Calculations on an intact Si–O bond close to the interface between amorphous SiO$_{2}$ and the amorphous InGaZnO$_{4}$ beneath it (model 2) (0.8 Å into the amorphous SiO2 from interface 2, total charge 0, reaction: Si-O + H2 → Si-H + H-O) with RPBE + transition-state theory with a kT/h prefactor (remark: one path at one site in one model; more than one step, with one saddle converged; no saddle lies above both ends; not checked against measurements) yield a log10(k$_{forward}$ [s⁻¹]), ZPE included, at 125 °C of -0.2 and a log10(k$_{forward}$ [s⁻¹]), ZPE included, at 400 °C of 5.4.

Calculations on a Ge DB (Ge_2Si back-bonded) near SiO$_{2}$/relaxed Si$_{0.25}$Ge$_{0.75}$(001) (0.5 Å into the Si0.25Ge0.75 from interface 2, total charge +1, reaction: Ge-H + H on an anion → bare Ge + H2) with HISS + transition-state theory with a kT/h prefactor (remark: one path at one site in one model; the same calculation in HSE06 missed its lab check) yield a log10(k$_{forward}$ [s⁻¹]), ZPE included, at 125 °C of 7.7, a log10(k$_{forward}$ [s⁻¹]), ZPE included, at 400 °C of 10.0, a log10 of the backward rate constant in s⁻¹, including ZPE correction, at 125 °C of 9.3 and a log10 of the backward rate constant in s⁻¹, including ZPE correction, at 400 °C of 11.0.

With r2SCAN + transition-state theory with a kT/h prefactor, we obtain for a near-interface N-Ga3 dangling bond for Al$_{2}$O$_{3}$ on GaN(0001) (1.1 Å into the GaN from interface 2, the N face, (000-1), of GaN against Al2O3, total charge 0, reaction: N-H + H′2 → N-H′ + HH′) (remark: one path at one site in one model; not checked against measurements) a log10(k$_{forward}$ [s⁻¹]), ZPE included, at 125 °C of -9.4, a log10(k$_{forward}$ [s⁻¹]), ZPE included, at 400 °C of -0.1, a log10 of the backward rate constant in s⁻¹, including ZPE correction, at 125 °C of -9.4 and a log10 of the backward rate constant in s⁻¹, including ZPE correction, at 400 °C of -0.1.

With r2SCAN + transition-state theory with a kT/h prefactor, we obtain for a threefold-coordinated Si atom bonded to one Ge, one O and one Si near the interface of SiO$_{2}$ with Si$_{0.5}$Ge$_{0.5}$(001) pseudomorphically strained to Si (0.7 Å into the Si0.5Ge0.5 from interface 2, total charge +1, reaction: among the atoms of Si-H + H in a bond of the channel, a step that breaks Si-H and Si-H and forms Si-Si and H-H) (remark: one path at one site in one model; a more direct path may be much lower; the same calculation in HSE06 missed its lab check) a log10(k$_{forward}$ [s⁻¹]), ZPE included, at 125 °C of 3.1, a log10(k$_{forward}$ [s⁻¹]), ZPE included, at 400 °C of 7.3, a log10 of the backward rate constant in s⁻¹, including ZPE correction, at 125 °C of 8.2 and a log10 of the backward rate constant in s⁻¹, including ZPE correction, at 400 °C of 10.3.

With r2SCAN + transition-state theory with a kT/h prefactor, we obtain for oxygen vacancy near the a-Al$_{2}$O$_{3}$/a-InGa$_{3}$Zn$_{2}$O$_{8}$ interface (4.9 Å into the amorphous InGa3Zn2O8 from interface 1, total charge +2, reaction: H in the O vacancy + H on a nearby anion → the vacancy + H2) (remark: one path at one site in one model; not checked against measurements) a log10(k$_{forward}$ [s⁻¹]), ZPE included, at 125 °C of 1.6 and a log10(k$_{forward}$ [s⁻¹]), ZPE included, at 400 °C of 6.5.

Calculations on ordinary Hf–O bond in the vicinity of the interface of amorphous HfO$_{2}$ on amorphous InGa$_{3}$Zn$_{2}$O$_{8}$ (1.6 Å into the amorphous HfO2 from interface 2, total charge 0, reaction: Hf-O + H2 → Hf-H + H-O) with RPBE + transition-state theory with a kT/h prefactor (remark: one path at one site in one model; not checked against measurements) yield a log10(k$_{forward}$ [s⁻¹]), ZPE included, at 125 °C of 2.3, a log10(k$_{forward}$ [s⁻¹]), ZPE included, at 400 °C of 6.9, a log10 of the backward rate constant in s⁻¹, including ZPE correction, at 125 °C of 10.6 and a log10 of the backward rate constant in s⁻¹, including ZPE correction, at 400 °C of 11.8.

With r2SCAN+rVV10 + transition-state theory with a kT/h prefactor, we obtain for a regular Si-Si bond site in the near-interface region of Si(001) with a nitrided SiO$_{2}$ dielectric (1.2 Å into the Si from interface 1, total charge 0, reaction: Si-Si + NH3 → Si-NH2 + H-Si) (remark: one path at one site in one model; not checked against measurements) a log10(k$_{forward}$ [s⁻¹]), ZPE included, at 125 °C of -11.0, a log10(k$_{forward}$ [s⁻¹]), ZPE included, at 400 °C of -1.0, a log10 of the backward rate constant in s⁻¹, including ZPE correction, at 125 °C of -4.0 and a log10 of the backward rate constant in s⁻¹, including ZPE correction, at 400 °C of 3.2.

Calculations on a dangling bond on an N atom bonded to two Si, near Si$_{3}$N$_{4}$/polar-GaN interfaces (3.3 Å into the amorphous Si3N4 from interface 2, the N face, (000-1), of GaN against Si3N4, total charge 0, reaction: N• + H2 → N-H + H) with RPBE + transition-state theory with a kT/h prefactor (remark: one path at one site in one model; the released atom ends up bonded, not free; more than one step, with one saddle converged; not checked against measurements) yield a log10(k$_{forward}$ [s⁻¹]), ZPE included, at 125 °C of 10.6 and a log10(k$_{forward}$ [s⁻¹]), ZPE included, at 400 °C of 11.8.

Calculations on a Ga dangling bond (backed by three N) near the interface of SiO2 on the polar faces of Al0.25Ga0.75N (0.6 Å into the Al0.25Ga0.75N from interface 1, the metal face, (0001), of Al0.25Ga0.75N against SiO2, total charge 0, reaction: Ga• + H2O → Ga-OH + H) with HISS + transition-state theory with a kT/h prefactor (remark: one path at one site in one model; the released atom ends up bonded, not free; an end point may not be fully relaxed; may include a change elsewhere in the stack; more than one step, with one saddle converged; the reactants have a lower arrangement; no saddle lies above both ends; not checked against measurements) yield a log10(k$_{forward}$ [s⁻¹]), ZPE included, at 125 °C of -9.3 and a log10(k$_{forward}$ [s⁻¹]), ZPE included, at 400 °C of 0.0.

Calculations on a regular Si-O bond near the interface of SiO2 on GaN(1-100) (1.3 Å into the amorphous SiO2 from interface 1, total charge 0, reaction: Si-O + H2 → Si-H + H-O) with RPBE + transition-state theory with a kT/h prefactor (remark: one path at one site in one model; not checked against measurements) yield a log10(k$_{forward}$ [s⁻¹]), ZPE included, at 125 °C of -22.0, a log10(k$_{forward}$ [s⁻¹]), ZPE included, at 400 °C of -7.5, a log10 of the backward rate constant in s⁻¹, including ZPE correction, at 125 °C of -1.6 and a log10 of the backward rate constant in s⁻¹, including ZPE correction, at 400 °C of 4.6.

Calculations on a Si dangling bond (backed by two Si and one O) near the interface of HfO2/SiO2 on Si(001) (0.5 Å into the Si from interface 4, the lower (001) face of Si against SiO2, total charge 0, reaction: Si• + H2O → Si-OH + H) with HISS + transition-state theory with a kT/h prefactor (remark: one path at one site in one model; the molecule starts bonded to another atom; the released atom ends up bonded, not free; not checked against measurements) yield a log10(k$_{forward}$ [s⁻¹]), ZPE included, at 125 °C of -4.9 and a log10(k$_{forward}$ [s⁻¹]), ZPE included, at 400 °C of 2.6.

With HISS + transition-state theory with a kT/h prefactor, we obtain for a Si dangling bond bonded to two C atoms and one N atom near the interface between nitrided SiO2 and 4H-SiC(11-20) (0.6 Å into the 4H-SiC from interface 2, total charge 0, reaction: Si-H + H2O → Si-OH + H2) (remark: one path at one site in one model; an end point may not be fully relaxed; not checked against measurements) a log10(k$_{forward}$ [s⁻¹]), ZPE included, at 125 °C of 5.5, a log10(k$_{forward}$ [s⁻¹]), ZPE included, at 400 °C of 8.8, a log10 of the backward rate constant in s⁻¹, including ZPE correction, at 125 °C of -21.2 and a log10 of the backward rate constant in s⁻¹, including ZPE correction, at 400 °C of -7.0.

With HISS + transition-state theory with a kT/h prefactor, we obtain for regular network O atom close to the interface of amorphous HfO$_{2}$ on amorphous In$_{3}$GaZn$_{2}$O$_{8}$ (3.4 Å into the amorphous HfO2 from interface 1, total charge +1, reaction: among the atoms of O-H, a step that breaks O-H and forms Zn-O and O-H) (remark: one path at one site in one model; a more direct path may be much lower; not checked against measurements) a log10(k$_{forward}$ [s⁻¹]), ZPE included, at 125 °C of -5.2, a log10(k$_{forward}$ [s⁻¹]), ZPE included, at 400 °C of 2.4, a log10 of the backward rate constant in s⁻¹, including ZPE correction, at 125 °C of -5.1 and a log10 of the backward rate constant in s⁻¹, including ZPE correction, at 400 °C of 2.5.

With HISS + transition-state theory with a kT/h prefactor, we obtain for an O vacancy near the interface of amorphous HfO2 on amorphous SiO2 (1.2 Å into the amorphous HfO2 from interface 1, total charge +2, reaction: H in the O vacancy + H on a nearby anion → the vacancy + H2) (remark: one path at one site in one model; an end point may not be fully relaxed; may include a change elsewhere in the stack; the reactants have a lower arrangement; not checked against measurements) a log10(k$_{forward}$ [s⁻¹]), ZPE included, at 125 °C of 3.6 and a log10(k$_{forward}$ [s⁻¹]), ZPE included, at 400 °C of 7.6.

With HSE06 + transition-state theory with a kT/h prefactor, we obtain for regular network O atom close to the interface of amorphous Al$_{2}$O$_{3}$ on amorphous In$_{3}$GaZn$_{2}$O$_{8}$ (0.4 Å into the amorphous Al2O3 from interface 2, total charge +1, reaction: O-H → H on another O, sought towards the channel's middle) (remark: one path at one site in one model; not checked against measurements) a log10(k$_{forward}$ [s⁻¹]), ZPE included, at 125 °C of 7.4, a log10(k$_{forward}$ [s⁻¹]), ZPE included, at 400 °C of 9.9, a log10 of the backward rate constant in s⁻¹, including ZPE correction, at 125 °C of 0.8 and a log10 of the backward rate constant in s⁻¹, including ZPE correction, at 400 °C of 6.0.

Calculations on an O vacancy near the interface between amorphous HfO$_{2}$ and monolayer MoS$_{2}$, HfO$_{2}$ on top (1.1 Å into the amorphous HfO2 from interface 1, total charge +2, reaction: H in the O vacancy + H on a nearby anion → the vacancy + H2) with HISS + transition-state theory with a kT/h prefactor (remark: one path at one site in one model; may include a change elsewhere in the stack; the reactants have a lower arrangement; not checked against measurements) yield a log10(k$_{forward}$ [s⁻¹]), ZPE included, at 125 °C of -1.6 and a log10(k$_{forward}$ [s⁻¹]), ZPE included, at 400 °C of 4.6.

Calculations on an O vacancy near the interface of amorphous Al$_{2}$O$_{3}$ on cubic bixbyite In$_{2}$O$_{3}$(001) (4.7 Å into the bixbyite In2O3 from interface 1, total charge +1, reaction: H in the O vacancy → the vacancy + H on a nearby anion) with r2SCAN + transition-state theory with a kT/h prefactor (remark: one path at one site in one model; not checked against measurements) yield a log10(k$_{forward}$ [s⁻¹]), ZPE included, at 125 °C of -6.5, a log10(k$_{forward}$ [s⁻¹]), ZPE included, at 400 °C of 1.6, a log10 of the backward rate constant in s⁻¹, including ZPE correction, at 125 °C of 5.2 and a log10 of the backward rate constant in s⁻¹, including ZPE correction, at 400 °C of 8.6.

With HISS + transition-state theory with a kT/h prefactor, we obtain for oxygen vacancy near the a-HfO$_{2}$/a-InGaZnO$_{4}$ interface (6.7 Å into the amorphous InGaZnO4 from interface 2, total charge +1, reaction: H in the O vacancy → the vacancy + H on a nearby anion) (remark: one path at one site in one model; not checked against measurements) a log10(k$_{forward}$ [s⁻¹]), ZPE included, at 125 °C of -9.3, a log10(k$_{forward}$ [s⁻¹]), ZPE included, at 400 °C of 0.0, a log10 of the backward rate constant in s⁻¹, including ZPE correction, at 125 °C of 2.7 and a log10 of the backward rate constant in s⁻¹, including ZPE correction, at 400 °C of 7.1.

Calculations on an As dangling bond with one As, one Ga and one In back-bond near the Al$_{2}$O$_{3}$/As-terminated In$_{0.5}$Ga$_{0.5}$As(001) interface (1.4 Å into the In0.5Ga0.5As from interface 2, the lower As-terminated (001) face of In0.5Ga0.5As against Al2O3, total charge 0, reaction: among the atoms of As• + HF, a step that breaks As-H and forms As-H) with HISS + transition-state theory with a kT/h prefactor (remark: one path at one site in one model; a more direct path may be much lower; the dangling bond's spin starts on another atom; more than one step, with one saddle converged; not checked against measurements) yield a log10(k$_{forward}$ [s⁻¹]), ZPE included, at 125 °C of -17.1 and a log10(k$_{forward}$ [s⁻¹]), ZPE included, at 400 °C of -4.6.

With r2SCAN+rVV10 + transition-state theory with a kT/h prefactor, we obtain for a Si dangling bond with two Ge back bonds and one O back bond near the interface between a HfO$_{2}$/SiO$_{2}$ stack and Si$_{0.75}$Ge$_{0.25}$(001) strained to the Si lattice constant (0.4 Å into the Si0.75Ge0.25 from interface 4, the lower (001) face of Si0.75Ge0.25 against SiO2, total charge 0, reaction: Si-H + H′2 → Si-H′ + HH′) (remark: one path at one site in one model; the reactants have a lower arrangement; the same calculation in HSE06 missed its lab check) a log10(k$_{forward}$ [s⁻¹]), ZPE included, at 125 °C of -7.4 and a log10(k$_{forward}$ [s⁻¹]), ZPE included, at 400 °C of 1.1.

Calculations on a Si dangling bond (backed by three Si) near the interface of HfO2 on Si(001) (0.6 Å into the Si from interface 1, the upper (001) face of Si against HfO2, total charge 0, reaction: Si• + H2O → Si-OH + H) with HSE06 + transition-state theory with a kT/h prefactor (remark: one path at one site in one model; the released atom ends up bonded, not free; an end point may not be fully relaxed; more than one step, with one saddle converged; not checked against measurements) yield a log10(k$_{forward}$ [s⁻¹]), ZPE included, at 125 °C of -3.5, a log10(k$_{forward}$ [s⁻¹]), ZPE included, at 400 °C of 3.4, a log10 of the backward rate constant in s⁻¹, including ZPE correction, at 125 °C of -0.8 and a log10 of the backward rate constant in s⁻¹, including ZPE correction, at 400 °C of 5.0.

With HSE06 + transition-state theory with a kT/h prefactor, we obtain for an Si2=N• dangling bond near the Si$_{4}$O$_{5}$N$_{2}$/Si(001) interface (4.6 Å into the amorphous Si4O5N2 from interface 2, total charge 0, reaction: N-H + H′2 → N-H′ + HH′) (remark: one path at one site in one model; the reactants have a lower arrangement; not checked against measurements) a log10(k$_{forward}$ [s⁻¹]), ZPE included, at 125 °C of -25.8 and a log10(k$_{forward}$ [s⁻¹]), ZPE included, at 400 °C of -9.7.

Calculations on an N dangling bond (backed by two Si) near the interface of Si2N2O on Si(001) (0.9 Å into the amorphous Si2N2O from interface 1, total charge +1, reaction: N-H + H in a bond of the channel → bare N + H2) with r2SCAN + transition-state theory with a kT/h prefactor (remark: one path at one site in one model; a route with other bond changes is lower; an end point may not be fully relaxed; more than one step, with one saddle converged; not checked against measurements) yield a log10(k$_{forward}$ [s⁻¹]), ZPE included, at 125 °C of -7.4, a log10(k$_{forward}$ [s⁻¹]), ZPE included, at 400 °C of 1.1, a log10 of the backward rate constant in s⁻¹, including ZPE correction, at 125 °C of -2.2 and a log10 of the backward rate constant in s⁻¹, including ZPE correction, at 400 °C of 4.2.

Calculations on GeO$_{2}$/Ge(001) interface with a nearby oxygen vacancy (1.9 Å into the amorphous GeO2 from interface 1, total charge 0, reaction: Ge-Ge + H2 → Ge-H + H-Ge) with HISS + transition-state theory with a kT/h prefactor (remark: one path at one site in one model; may include a change elsewhere in the stack; not checked against measurements) yield a log10(k$_{forward}$ [s⁻¹]), ZPE included, at 125 °C of -18.9, a log10(k$_{forward}$ [s⁻¹]), ZPE included, at 400 °C of -5.7, a log10 of the backward rate constant in s⁻¹, including ZPE correction, at 125 °C of -13.7 and a log10 of the backward rate constant in s⁻¹, including ZPE correction, at 400 °C of -2.6.